First-principles data

| formula | system | method | remark | ⁶⁹Ga isotropic hyperfine coupling [MHz] | b(⁶⁹Ga) (axial hf term, A∥ = a + 2b) [MHz] |
|---|---|---|---|---|---|
| gallium(III) nitride | lithium-hydrogen pair (Li_Ga–H_i), charge 0, spin 1/2, about Cs symmetry, nucleus: Ga with 4 N at 1.94 to 1.95 Å, 4.76 Å from the atom with the most spin, mean of 2 alike | DD-PBE0 on HSE06 geometries | the isotropic part lacks core polarization | -6.63 | 2.29 |
| beta-gallium(III) oxide | sulfur-vacancy pair (S_O–Va_Ga), charge 0, spin 1/2, on the Ga site with 4 O at a mean 1.84 Å and the O site with 3 Ga at a mean 1.87 Å, about C1 symmetry, nucleus: Ga with 6 O at 1.95 to 2.13 Å, 3.43 Å from the atom with the most spin | r²SCAN on HSE06 geometries | a lower, rearranged state exists; the isotropic part lacks core polarization; in a test radical the isotropic part was over 25% off the all-electron value | -31.3 | 0.31 |